First-principles data

crystal; symmetry; system; experimental value; functional; remark; E_form [eV per atom]
ZrTa2TiSi4; Pmmm; -; -; r²SCAN; doubtful: it includes the strain energy of another functional's geometry; -0.35
CdS3SeZn3; No. 38; -; -; PBE+D3(BJ); doubtful: it includes the strain energy of another functional's geometry; -0.73
In5SbSe2Te7; No. 156; -; -; rVV10; -; -0.25
Au2CRh2S; No. 99; -; -; PET-OMat-S (machine-learned potential); doubtful: it includes the strain energy of another functional's geometry; 0.69
Ga2InP3; No. 156; -; -; PBEsol; -; -0.31
Al3CuNiPt; No. 156; -; -; PBEsol; -; -0.65
Zr3CN2; C2/m; -; -; PBE; -; -1.50
AsGaInP; No. 160; -; -; PET-MAD-S 1.6 (machine-learned potential); -; -0.41
Ge2MnS4; -; two-dimensional (2D) nanosheet; -; rev-vdW-DF2; -; -0.45
ordered CsBa1.5Sr1.5; No. 160; -; -; r²SCAN; doubtful: it includes the strain energy of another functional's geometry; 0.16
Al3As5Ga3Sb; No. 156; -; -; PBE; -; -0.35
As2CdTi; No. 160; -; -; LAK; doubtful: it includes the strain energy of another functional's geometry; -0.26
Ca2FeO6Ti; No. 123; -; -; PBE; doubtful: it includes the strain energy of another functional's geometry; -2.51
PdS4W; No. 74; -; -; PET-OMat-S (machine-learned potential); -; -0.29
GST124; No. 166; -; formation enthalpy -79.14 kJ/mol (layered tetradymite-like, 298 K, silver-saturated, extrapolated from 455-505 K, EMF of galvanic cells); LAK; -; 0.13
CuPt-ordered Al0.5Ga0.5As; -; -; -; PBE; -; -0.42